DFT results

When the reaction CH3C(O)CHCHCHCH* + O* → CH3C(O)CHCHCHC* + OH* on Ru(0001) is calculated with r²SCAN+rVV10//rev-vdW-DF2 (remark: not checked against measurements), the energy change of the surface reaction, each species adsorbed on its own is 0.43 eV.

We ran optB88-vdW//rev-vdW-DF2 on C2H2* → CHC* + H* on Mo(321) (remark: not checked against measurements) and found that its energy change of the surface reaction, each species adsorbed on its own is -0.28 eV.

We ran r²SCAN+rVV10 on the reaction O-H* + MoOF4 → O-MoF4(OH)* on non-crystalline SiO2 with 4.1 surface OH groups per square nanometer (in-plane cell area 1.45 nm²) (remark: not checked against measurements; one patch of a glass that a learned potential made; the slab has a lower form) and found that its energy of the adsorbed products relative to the separated reactants is -0.40 eV.